DFT results

PdZn<sub>17</sub>HgTe<sub>18</sub> (Pmn2<sub>1</sub>) by DFT (r2SCAN) => bulk modulus 49 GPa
Sm<sub>3</sub>AsS<sub>3</sub> (R3c) by r2SCAN+rVV10 => bulk modulus 83 GPa
SnPdTl<sub>2</sub>Se<sub>4</sub> (I4/mcm) by DFT (r2SCAN) => bulk modulus 28 GPa
Al<sub>2</sub>N<sub>3</sub>H<sub>3</sub> (P2<sub>1</sub>) by DFT (r2SCAN) => bulk modulus 49 GPa
Sn<sub>14</sub>RhMg<sub>8</sub>BiO<sub>40</sub> (Pm) by DFT (r2SCAN) => bulk modulus 149 GPa
Ir<sub>2</sub>Nd<sub>2</sub>BaH<sub>12</sub>Te (C2/m) by DFT (r2SCAN) => bulk modulus 54 GPa
Rb<sub>2</sub>O<sub>2</sub> (Immm) by DFT (r2SCAN) => bulk modulus 30 GPa
TaCaN<sub>2</sub> (R-3m) by DFT (r2SCAN) => bulk modulus 214 GPa